With SCAN, we obtain for h-BN (space group P63/mmc) (-1.5% biaxial strain in the (0001) plane) a mean electron effective mass of 0.53 m_e.
Calculations on kappa-Fe3AlC (space group #221) with PBE yield a net magnetic moment of 0.56 μB/atom.
Calculations on Zr2CO (space group #166) with PBE yield a formation energy of -1.83 eV/atom.
Calculations on Ta2MoTiSi4 (space group #25) with LDA (remark: doubtful: it includes the strain energy of another functional's geometry) yield a formation energy of -0.37 eV/atom.